an adlayer of NH on Mo/Si-terminated tetragonal MoSi2(110), 1.25 nm² cell by r2SCAN+rVV10//rev-vdW-DF2 (remark: not checked against measurements; the surface itself rearranges; at best metastable in rev-vdW-DF2; may be far too high, as forms that rebuild the surface were set aside) → mean formation energy per adsorbate (15.2 per nm², against NH3(g) and H2(g)) 0.31 eV
an adlayer of NH2 on Ni/Si-terminated NiSi(111), 1.16 nm² cell by r2SCAN+rVV10//rev-vdW-DF2 (remark: not checked against measurements; the surface itself rearranges; at best metastable in rev-vdW-DF2) → mean formation energy per adsorbate (13.8 per nm², against NH3(g) and H2(g)) -0.38 eV
Al-terminated Al$_{3}$Ti(110) with an adlayer of F atoms, simulation cell of 1.4 nm² in the surface plane by optB88-vdW//rev-vdW-DF2 (remark: not checked against measurements; the surface itself rearranges) → mean formation energy per adsorbate (12.9 per nm², against F2(g)) -4.55 eV, mean formation energy per adsorbate (17.1 per nm², against F2(g)) -4.50 eV
adlayer of C$_{2}$H$_{5}$ on the Al termination of RuAl(100), simulation cell of 1.07 nm² in the surface plane by rev-vdW-DF2 (remark: not checked against measurements) → mean formation energy per adsorbate (0.9 per nm², against CH4(g) and H2(g)) 0.75 eV, mean formation energy per adsorbate (2.8 per nm², against CH4(g) and H2(g)) 0.75 eV, mean formation energy per adsorbate (3.7 per nm², against CH4(g) and H2(g)) 0.75 eV, mean formation energy per adsorbate (4.7 per nm², against CH4(g) and H2(g)) 0.79 eV, mean formation energy per adsorbate (5.6 per nm², against CH4(g) and H2(g)) 0.85 eV, mean formation energy per adsorbate (6.5 per nm², against CH4(g) and H2(g)) 1.01 eV
CN/Mo(111), simulation cell of 1.2 nm² in the surface plane by RPBE//rev-vdW-DF2 → mean formation energy per adsorbate (0.8 per nm², against CH4(g), NH3(g) and H2(g)) 1.39 eV, mean formation energy per adsorbate (3.3 per nm², against CH4(g), NH3(g) and H2(g)) 1.28 eV, mean formation energy per adsorbate (5.8 per nm², against CH4(g), NH3(g) and H2(g)) 1.49 eV, mean formation energy per adsorbate (7.5 per nm², against CH4(g), NH3(g) and H2(g)) 1.63 eV, mean formation energy per adsorbate (9.2 per nm², against CH4(g), NH3(g) and H2(g)) 1.90 eV
an adlayer of atomic N on Si-terminated Mo5Si3(110), 1.01 nm² cell by RPBE//rev-vdW-DF2 (remark: not checked against measurements; the surface itself rearranges; lies above a mixture of thinner and denser layers in rev-vdW-DF2) → mean formation energy per adsorbate (9.9 per nm², against N2(g)) -0.04 eV, mean formation energy per adsorbate (11.9 per nm², against N2(g)) -0.18 eV, mean formation energy per adsorbate (13.9 per nm², against N2(g)) -0.23 eV, mean formation energy per adsorbate (16.9 per nm², against N2(g)) -0.11 eV
an adlayer of RuCp on Ru(0001), 1.02 nm² cell by RPBE//rev-vdW-DF2 (remark: not checked against measurements) → mean formation energy per adsorbate (1.0 per nm², against Ru(s), CH4(g) and H2(g)) 6.16 eV, mean formation energy per adsorbate (2.0 per nm², against Ru(s), CH4(g) and H2(g)) 6.40 eV, mean formation energy per adsorbate (2.9 per nm², against Ru(s), CH4(g) and H2(g)) 6.48 eV, mean formation energy per adsorbate (3.9 per nm², against Ru(s), CH4(g) and H2(g)) 6.79 eV
an adlayer of atomic N on Ir(211), 1.09 nm² cell by r2SCAN+rVV10//rev-vdW-DF2 → mean formation energy per adsorbate (0.9 per nm², against N2(g)) -0.77 eV, mean formation energy per adsorbate (3.7 per nm², against N2(g)) -0.50 eV, mean formation energy per adsorbate (5.5 per nm², against N2(g)) -0.31 eV, mean formation energy per adsorbate (7.3 per nm², against N2(g)) -0.13 eV, mean formation energy per adsorbate (9.1 per nm², against N2(g)) 0.01 eV
adsorbed layer of NH on Si-terminated C54-TiSi$_{2}$(111), simulation cell of 1.36 nm² in the surface plane by rev-vdW-DF2 (remark: not checked against measurements; the surface itself rearranges; a forced packing, past saturation) → mean formation energy per adsorbate (16.9 per nm², against NH3(g) and H2(g)) -0.26 eV
Ir adlayer on IrSi(011) with Si termination, indexed with b < a < c, simulation cell of 1.57 nm² in the surface plane by RPBE//rev-vdW-DF2 (remark: not checked against measurements; the surface itself rearranges; lies above a mixture of thinner and denser layers in rev-vdW-DF2; may be far too high, as forms that rebuild the surface were set aside) → mean formation energy per adsorbate (10.2 per nm², against Ir(s)) 0.67 eV, mean formation energy per adsorbate (12.7 per nm², against Ir(s)) 0.59 eV
Si-terminated Mo$_{3}$Si(110) with an adlayer of F atoms, simulation cell of 1.35 nm² in the surface plane by RPBE//rev-vdW-DF2 (remark: not checked against measurements; the surface itself rearranges; may be far too high, as forms that rebuild the surface were set aside) → mean formation energy per adsorbate (17.7 per nm², against F2(g)) -3.19 eV, mean formation energy per adsorbate (19.2 per nm², against F2(g)) -3.11 eV
layer of Ti adatoms on the (100) surface of TiN with mixed N-Ti termination, simulation cell of 1.07 nm² in the surface plane by optB88-vdW//rev-vdW-DF2 (remark: not checked against measurements) → mean formation energy per adsorbate (0.9 per nm², against Ti(s)) 2.06 eV, mean formation energy per adsorbate (11.2 per nm², against Ti(s)) 0.11 eV, mean formation energy per adsorbate (14.0 per nm², against Ti(s)) 0.18 eV
adlayer of CN on the Al termination of Al$_{3}$Ta(110), simulation cell of 1.4 nm² in the surface plane by r2SCAN+rVV10//rev-vdW-DF2 (remark: not checked against measurements; the surface itself rearranges; may be far too high, as forms that rebuild the surface were set aside) → mean formation energy per adsorbate (7.2 per nm², against CH4(g), NH3(g) and H2(g)) 2.45 eV
adlayer of MeCp on Si-terminated ZrSi2(021) (axes c < a < b), simulation cell of 1.53 nm² in the surface plane by r2SCAN+rVV10//rev-vdW-DF2 (remark: not checked against measurements) → mean formation energy per adsorbate (0.7 per nm², against CH4(g) and H2(g)) 6.13 eV, mean formation energy per adsorbate (1.3 per nm², against CH4(g) and H2(g)) 6.15 eV, mean formation energy per adsorbate (2.0 per nm², against CH4(g) and H2(g)) 6.32 eV, mean formation energy per adsorbate (2.6 per nm², against CH4(g) and H2(g)) 6.46 eV, mean formation energy per adsorbate (3.3 per nm², against CH4(g) and H2(g)) 6.55 eV, mean formation energy per adsorbate (3.9 per nm², against CH4(g) and H2(g)) 6.76 eV
Br adlayer on the mixed Hf/N-terminated HfN(100) surface, simulation cell of 1.03 nm² in the surface plane by optB88-vdW//rev-vdW-DF2 (remark: not checked against measurements; lies above a mixture of thinner and denser layers in rev-vdW-DF2; the program warned about an electronic state) → mean formation energy per adsorbate (6.8 per nm², against Br2(g)) -2.76 eV
adlayer of NH$_{2}$ on the Si termination of CoSi$_{2}$(111), simulation cell of 1.12 nm² in the surface plane by r2SCAN+rVV10//rev-vdW-DF2 (remark: not checked against measurements; the surface itself rearranges) → mean formation energy per adsorbate (9.9 per nm², against NH3(g) and H2(g)) -0.70 eV, mean formation energy per adsorbate (11.7 per nm², against NH3(g) and H2(g)) -0.61 eV, mean formation energy per adsorbate (12.6 per nm², against NH3(g) and H2(g)) -0.49 eV, mean formation energy per adsorbate (16.1 per nm², against NH3(g) and H2(g)) -0.05 eV
layer of Ir adatoms on the (110) surface of IrAl with mixed Al-Ir termination, simulation cell of 1.02 nm² in the surface plane by optB88-vdW//rev-vdW-DF2 (remark: not checked against measurements) → mean formation energy per adsorbate (1.0 per nm², against Ir(s)) 1.55 eV, mean formation energy per adsorbate (15.6 per nm², against Ir(s)) 0.33 eV
an adlayer of NH2 on Rh(111), 1.01 nm² cell by optB88-vdW//rev-vdW-DF2 (remark: lies above a mixture of thinner and denser layers in rev-vdW-DF2) → mean formation energy per adsorbate (9.9 per nm², against NH3(g) and H2(g)) -0.05 eV
SiH* on Si-terminated tetragonal WSi$_{2}$(112), simulation cell of 1.24 nm² in the surface plane by r2SCAN+rVV10//rev-vdW-DF2 (remark: not checked against measurements; at best metastable in rev-vdW-DF2) → mean formation energy per adsorbate (14.5 per nm², against SiH4(g) and H2(g)) 0.21 eV
C/γ-TiAl(110) (Al-terminated), simulation cell of 1.37 nm² in the surface plane by optB88-vdW//rev-vdW-DF2 (remark: not checked against measurements; the surface itself rearranges; lies above a mixture of thinner and denser layers in rev-vdW-DF2) → mean formation energy per adsorbate (4.4 per nm², against CH4(g) and H2(g)) 1.32 eV, mean formation energy per adsorbate (6.6 per nm², against CH4(g) and H2(g)) 1.29 eV
F adlayer on the Cu(111) surface, simulation cell of 0.9 nm² in the surface plane by RPBE//rev-vdW-DF2 → mean formation energy per adsorbate (1.1 per nm², against F2(g)) -2.52 eV, mean formation energy per adsorbate (4.4 per nm², against F2(g)) -2.53 eV, mean formation energy per adsorbate (6.7 per nm², against F2(g)) -2.49 eV, mean formation energy per adsorbate (8.9 per nm², against F2(g)) -2.44 eV, mean formation energy per adsorbate (11.1 per nm², against F2(g)) -2.29 eV, mean formation energy per adsorbate (13.3 per nm², against F2(g)) -2.11 eV
CN-covered Al/Rh-terminated RhAl(110), simulation cell of 1.01 nm² in the surface plane by RPBE//rev-vdW-DF2 (remark: not checked against measurements; may be far too high, as forms that rebuild the surface were set aside) → mean formation energy per adsorbate (11.9 per nm², against CH4(g), NH3(g) and H2(g)) 3.78 eV, mean formation energy per adsorbate (13.8 per nm², against CH4(g), NH3(g) and H2(g)) 4.27 eV
HCOO/Co(0001), simulation cell of 0.85 nm² in the surface plane by rev-vdW-DF2 (remark: not checked against measurements) → mean formation energy per adsorbate (1.2 per nm², against H2O(g), CH4(g) and H2(g)) 1.01 eV, mean formation energy per adsorbate (2.4 per nm², against H2O(g), CH4(g) and H2(g)) 0.99 eV, mean formation energy per adsorbate (3.5 per nm², against H2O(g), CH4(g) and H2(g)) 0.99 eV, mean formation energy per adsorbate (4.7 per nm², against H2O(g), CH4(g) and H2(g)) 0.97 eV, mean formation energy per adsorbate (5.9 per nm², against H2O(g), CH4(g) and H2(g)) 1.03 eV, mean formation energy per adsorbate (7.1 per nm², against H2O(g), CH4(g) and H2(g)) 1.07 eV
Si-terminated TaSi$_{2}$(10$\bar{1}$2) with an adlayer of Cl atoms, simulation cell of 1.53 nm² in the surface plane by optB88-vdW//rev-vdW-DF2 (remark: not checked against measurements; the surface itself rearranges; may be far too high, as forms that rebuild the surface were set aside) → mean formation energy per adsorbate (10.5 per nm², against Cl2(g)) -1.86 eV